Computed values

Task: estimate the RPBE//r2SCAN+rVV10 result for the removal of one surface atom as SiBr(g) on initially bare Si(100), with buckled dimers (p(2×2)), after adsorbing 1.7 HBr per nm² (1.18 nm² cell) (remark: not checked against measurements; an upper bound).
Answer: E_removal (easiest site found, any ligands from the surface) 5.24 eV